{"formula": "Cd2Hg3Se2TeS2", "sg": "Pm", "case": "at 3 GPa", "xc": "Stillinger-Weber (force field)", "volume [Å³ per atom]": 26}
{"formula": "monoclinic FeCoNi4", "sg": "C2/m", "xc": "PBEsol", "density [g/cm³]": 9.227, "mean distance to the nearest neighbour [Å]": 2.441, "lattice constant a [Å]": 7.769, "lattice constant b [Å]": 3.485, "lattice constant c [Å]": 4.897, "β of the conventional cell [°]": 108.4}